Computed values

We ran PET-OMat-S (machine-learned potential) on orthorhombic perovskite lead(II) zirconate (Pbam, orthorhombic) (+3% biaxial strain in (001), no Poisson relaxation) and found that its E(ε) − E(0) is 13.75 meV atom⁻¹ and its average in-plane stress (σ_xx + σ_yy)/2 (tensile > 0) is 4.071 GPa. We ran PET-OMat-S (machine-learned potential) on Cs2AgBiBr6 (Fm-3m) (+2.4% biaxial strain in the (001) plane) and found that its E(ε) − E(0) is 3.216 meV atom⁻¹ and its average in-plane stress (σ_xx + σ_yy)/2 (tensile > 0) is 0.537 GPa. When Ca2Al2Te5 (P-3m1, trigonal) (+1.6% biaxial strain in (0001), no Poisson relaxation) is calculated with rev-vdW-DF2, the E(ε) − E(0) is 3.822 meV atom⁻¹ and the average in-plane stress (σ_xx + σ_yy)/2 (tensile > 0) is 1.150 GPa. When orthorhombic inverse perovskite Ca3SiO (Pnma, orthorhombic) (ε_[100] = -1.5%, uniaxial) is calculated with GGA-PBEsol, the E(ε) − E(0) is 1.881 meV atom⁻¹ and the axial stress under uniaxial loading (tensile positive) is -1.898 GPa. When Sn3PtS7Te (R3m) (+3% uniaxial strain along [0001]) is calculated with MACE-MPA-0 (machine-learned potential), the E(ε) − E(0) is 5.464 meV atom⁻¹ and the axial stress under uniaxial loading (tensile positive) is 2.367 GPa. We ran r²SCAN on Y3ScO6 (R3, rhombohedral) (ε_[0001] = -1.6%, uniaxial) and found that its E(ε) − E(0) is 1.623 meV atom⁻¹ and its axial stress under uniaxial loading (tensile positive) is -2.358 GPa. We ran PET-MAD-S 1.6+D3(BJ) (machine-learned potential) on ordered Mg0.5Zn0.5Te (Pmn21, orthorhombic) (under uniaxial strain of +3% in the [100] direction, other dimensions fixed) and found that its E(ε) − E(0) is 5.626 meV atom⁻¹ and its axial stress under uniaxial loading (tensile positive) is 1.936 GPa. When IrCo3 (Imm2) (-1.6% biaxial strain in the (001) plane) is calculated with MACE-MPA-0 (machine-learned potential), the E(ε) − E(0) is 9.265 meV atom⁻¹ and the average in-plane stress (σ_xx + σ_yy)/2 (tensile > 0) is -8.012 GPa. When UPt4B (P6/mmm) (+1% biaxial strain in the (11-20) plane) is calculated with PET-OMat-S (machine-learned potential), the E(ε) − E(0) is 3.108 meV atom⁻¹ and the average in-plane stress (σ_xx + σ_yy)/2 (tensile > 0) is 3.006 GPa. When LiZn2GaS4 (I-42m) (-0.8% biaxial strain in the (100) plane) is calculated with MACE-MPA-0+D3(BJ) (machine-learned potential), the E(ε) − E(0) is 0.563 meV atom⁻¹ and the average in-plane stress (σ_xx + σ_yy)/2 (tensile > 0) is -0.584 GPa. When Ni7GaAs2 (I4/mmm, tetragonal) (+2% biaxial strain in (001), no Poisson relaxation) is calculated with MACE-MPA-0 (machine-learned potential), the E(ε) − E(0) is 10.27 meV atom⁻¹ and the average in-plane stress (σ_xx + σ_yy)/2 (tensile > 0) is 6.163 GPa. We ran GGA-PBEsol on In5SnSb2AsTe (P1) (+2% biaxial strain in the (001) plane) and found that its E(ε) − E(0) is 5.175 meV atom⁻¹ and its average in-plane stress (σ_xx + σ_yy)/2 (tensile > 0) is 1.240 GPa. When Co3BSn (Pm-3m, cubic) (sheared by +1.5% between the [001] and [110] axes) is calculated with MACE-MPA-0 (machine-learned potential), the E(ε) − E(0) is 0.489 meV atom⁻¹ and the shear stress τ is 0.905 GPa. We ran GGA-PBEsol on ordered Ga0.5Al0.5Bi (Pmm2, orthorhombic) (+1.5% (001) biaxial strain) (remark: doubtful) and found that its E(ε) − E(0) is 2.597 meV atom⁻¹. We ran MACE-MPA-0 (machine-learned potential) on Cd5Be3S7Te (Cm) (-3% uniaxial strain along [010]) and found that its E(ε) − E(0) is 3.552 meV atom⁻¹ and its axial stress under uniaxial loading (tensile positive) is -1.736 GPa. When Ta2NiAs (P21/m, monoclinic) (+2% (100) biaxial strain) is calculated with MACE-MPA-0 (machine-learned potential), the E(ε) − E(0) is 13.69 meV atom⁻¹ and the average in-plane stress (σ_xx + σ_yy)/2 (tensile > 0) is 7.050 GPa. When silicon(IV) oxide (Cc, monoclinic) (sheared by +1.5% between the [010] and [001] axes) is calculated with r²SCAN, the E(ε) − E(0) is 0.307 meV atom⁻¹ and the shear stress τ is 0.416 GPa. We ran PET-OMat-S (machine-learned potential) on Pd20AgAu3 (I4/mmm, tetragonal) (ε_[110] = +2.4%, uniaxial) and found that its E(ε) − E(0) is 1.464 meV atom⁻¹ and its axial stress under uniaxial loading (tensile positive) is 1.250 GPa. We ran TM on indium metal (I4/mmm, tetragonal) (under uniaxial strain of +3% in the [001] direction, other dimensions fixed) (remark: doubtful: the k-mesh, or the interpolation on it, may be too coarse) and found that its E(ε) − E(0) is 5.467 meV atom⁻¹ and its axial stress under uniaxial loading (tensile positive) is 1.952 GPa. We ran r²SCAN on Li2SrNb2O7 (I4/mmm, tetragonal) (+1% (001) biaxial strain) and found that its E(ε) − E(0) is 2.412 meV atom⁻¹ and its average in-plane stress (σ_xx + σ_yy)/2 (tensile > 0) is 3.423 GPa. When Ti5Ni3 (P4/mmm) (+2.4% biaxial strain in the (001) plane) is calculated with SevenNet-0 (machine-learned potential), the E(ε) − E(0) is 4.521 meV atom⁻¹ and the average in-plane stress (σ_xx + σ_yy)/2 (tensile > 0) is 2.316 GPa. When PtN2O2 (R-3m, rhombohedral) (under uniaxial strain of +2.4% in the [1-100] direction, other dimensions fixed) is calculated with MACE-MPA-0+D3(BJ) (machine-learned potential) (remark: doubtful: it relaxed to a cell whose proportions differ from the given one's by over 8%), the E(ε) − E(0) is 4.887 meV atom⁻¹ and the axial stress under uniaxial loading (tensile positive) is 4.324 GPa. When β-brass (CuZn) (Pm-3m) (-0.75% biaxial strain in the (111) plane) is calculated with PET-OMAD-S (machine-learned potential), the E(ε) − E(0) is 1.211 meV atom⁻¹ and the average in-plane stress (σ_xx + σ_yy)/2 (tensile > 0) is -2.132 GPa. When Cd2OTe (I-42d, tetragonal) (-0.75% (100) biaxial strain) is calculated with r²SCAN, the E(ε) − E(0) is 0.382 meV atom⁻¹ and the average in-plane stress (σ_xx + σ_yy)/2 (tensile > 0) is -0.322 GPa.